First-principles data

Task: estimate the HSE06 result for interstitial O in amorphous InGaZnO4 (at a site where it rests at charge 0 as a peroxide ion, with O bonded to Ga at 1.88 Å, Zn at 2.07 Å, and O bonded to Zn at 2.00 Å, Zn at 2.22 Å) (remark: a learned potential made the glass; not checked against measurements, and a related check on crystals missed; the RPA puts such levels lower in energy; one site in one model; includes a lasting rearrangement of the glass).
Answer: trap depth E_c − E_t (0/2−) 1.17 eV